First-principles data

Ca2 Ga4 Sn1 Zn3 (P4̄m2, #115), neutral vacancy on the gallium sublattice (V(Ga)) (site 2 of 3), 30-atom cell, from the pure elements
functional: PET-OMat-S (machine-learned potential)
formation energy: 1.0 eV

Co1 Ir2 Ru1 (I4̄m2, #119), neutral vacancy on the ruthenium sublattice (V(Ru)), 32-atom cell, from the pure elements
functional: MACE-MPA-0 (machine-learned potential)
formation energy: 2.0 eV

Na1 P2 S6 Y1 (P1̄, #2), neutral vacancy on the sulfur sublattice (V(S)) (site 1 of 6), 40-atom cell, from the pure elements
functional: SG4
remark: doubtful: it includes the strain energy of another functional's geometry
formation energy: 1.4 eV

Ba1 Pt2 Sb2 (C2/m, #12), neutral vacancy on the platinum sublattice (V(Pt)) (next to 1 Pt and 4 Sb), 40-atom cell, from the pure elements
functional: r²SCAN+SOC
remark: doubtful: it includes the strain energy of another functional's geometry
formation energy: 0.4 eV

ordered Cd₀.₆Hg₀.₄Te (Cm, #8), neutral vacancy on the tellurium sublattice (V(Te)) (next to 3 Cd and 1 Hg), 30-atom cell, from the pure elements
functional: PET-OMat-S+D3(BJ) (machine-learned potential)
formation energy: 1.7 eV

Mg2 O4 Si1 (I4̄2d, #122), neutral vacancy on the oxygen sublattice (V(O)), 56-atom cell, from the pure elements
functional: vdW-DF2
remark: doubtful: it includes the strain energy of another functional's geometry
formation energy: 6.4 eV

ordered In₀.₂₅Al₀.₇₅As (P4̄m2, #115), neutral vacancy on the aluminum sublattice (V(Al)) (site 1 of 3), 32-atom cell, from the pure elements
functional: PET-MAD-S 1.6 (machine-learned potential)
formation energy: 4.3 eV

Ag3 Al5 (P4mm, #99), neutral vacancy on the silver sublattice (V(Ag)) (site 3 of 3), 32-atom cell, Al-rich
functional: LDA
remark: doubtful: it includes the strain energy of another functional's geometry
formation energy: 0.9 eV

YPd9In2 (P4/mmm), neutral Y-on-In antisite, 24-atom cell, from the pure elements
functional: r²SCAN+SOC
remark: doubtful: it includes the strain energy of another functional's geometry
formation energy: -1.7 eV

Ge2 Mn6 P1 (P6̄2m, #189), neutral vacancy on the germanium sublattice (V(Ge)), 27-atom cell, from the pure elements
functional: HSE06
remark: doubtful: it includes the strain energy of another functional's geometry
formation energy: 1.1 eV

CdHg6ZnSe8 (P-42m), neutral Hg vacancy (site 3 of 3), 32-atom cell, from the pure elements
functional: SG4
remark: doubtful: it includes the strain energy of another functional's geometry
formation energy: 2.2 eV

Al2 C3 Ti4 W1 (R3m, #160), neutral vacancy on the titanium sublattice (V(Ti)) (site 1 of 4), 40-atom cell, from the pure elements
functional: AM05
remark: doubtful: it includes the strain energy of another functional's geometry
formation energy: 6.9 eV